Computed values

r2SCAN+rVV10 run on NbW2S6, 2D slab finished: work function Φ = 5.9 eV
DFT-PBE run on NbSe2, 2D slab, +0.75% in-plane biaxial strain finished: work function Φ = 5.6 eV
DFT-r2SCAN run on VS2, sheet, on the lattice of VSe2 finished: work function Φ = 6.1 eV
rev-vdW-DF2 run on CdSiS3, 2D slab (remark: doubtful) finished: work function Φ = 5.2 eV
DFT-PBEsol run on HfZrSe2Te2, 2D slab finished: work function Φ = 5.1 eV
DFT-r2SCAN run on WS2, 2D slab, +1% in-plane biaxial strain finished: work function Φ = 5.9 eV
DFT-PBEsol run on TiSnTaS6, 2D slab (remark: doubtful) finished: work function Φ = 5.6 eV
DFT (LDA) run on NbMoS3Se, 2D slab, +1% in-plane biaxial strain (remark: doubtful) finished: work function Φ = 6.2 eV
DFT (LDA) run on Nb2SeTe3, 2D slab, uniaxially strained by +1.6% along a shortest lattice vector, transverse dimensions unchanged finished: work function Φ = 5.3 eV
DFT-r2SCAN run on SrSbSe2Br, 2D slab finished: work function Φ = 4.7 eV
DFT-PBEsol run on ZrSnSe4, 2D slab finished: work function Φ = 5.8 eV
DFT-PBE run on NbW2S5Se, 2D slab (remark: doubtful) finished: work function Φ = 5.6 eV
DFT-PBE run on Fe2AsCl, 2D slab (remark: doubtful) finished: work function Φ = 5.2 eV
DFT-PBEsol run on VSnS4, sheet, +1% biaxial strain in its plane finished: work function Φ = 6.0 eV
DFT-PBEsol run on VMoO5, 2D slab, +1% in-plane uniaxial strain perpendicular to the shortest lattice vector finished: work function Φ = 5.5 eV
DFT-r2SCAN run on NbO2, 2D slab finished: work function Φ = 7.2 eV
DFT-r2SCAN run on MoReSe4, 2D slab finished: work function Φ = 4.4 eV
WC run on TiZrPTe2, sheet finished: work function Φ = 5.0 eV
PW91+SOC run on MoReS4, 2D slab, -0.8% in-plane biaxial strain finished: work function Φ = 4.6 eV
DFT-PBEsol run on TaSSe, 2D slab, +2% in-plane biaxial strain (remark: doubtful) finished: work function Φ = 5.8 eV
DFT-HSE06 run on CuO, 2D slab, constrained to the SnO lattice (remark: doubtful: this k-mesh is coarse for a metal) finished: work function Φ = 4.8 eV
DFT-PBEsol run on Fe2PCl, sheet, +0.5% uniaxial strain along a shortest lattice vector (remark: doubtful: the cells may differ in a second way, such as a distortion that only some of them made, so their differences needn't come from the stated change) finished: work function Φ = 5.5 eV
DFT-PBEsol run on Sb, 2D slab (remark: doubtful) finished: work function Φ = 3.8 eV
DFT-PBEsol run on WReS4, sheet finished: work function Φ = 4.4 eV
DFT (LDA) run on FeBi2Se4, 2D slab, +1.5% in-plane biaxial strain finished: work function Φ = 5.2 eV
PW91 run on VHfS2Se2, 2D slab, -1% uniaxial strain along the shortest lattice vector (remark: doubtful) finished: work function Φ = 5.4 eV
MS2 run on ZrSeTe, sheet, -1% biaxial strain in its plane finished: work function Φ = 5.0 eV
DFT-PBEsol run on CuMgAsBr, 2D slab (remark: doubtful) finished: work function Φ = 5.4 eV
DFT-PBEsol run on SnPtTe4, 2D slab finished: work function Φ = 4.8 eV
DFT-r2SCAN run on Sn2HfTe4Se2, sheet finished: work function Φ = 5.4 eV
DFT (LDA) run on HfSTe, 2D slab finished: work function Φ = 5.2 eV
DFT-PBE run on C, sheet, +3% uniaxial strain along a shortest lattice vector (remark: doubtful) finished: work function Φ = 4.3 eV